Computed values

formula & space group & system & theory & electron affinity [eV] \\
\hline
trigonal MgCd$_{2}$Se$_{3}$(10-10) slab & P-3m1, no. 164 & film thickness 3.4 Å & HSEsol & 4.3 \\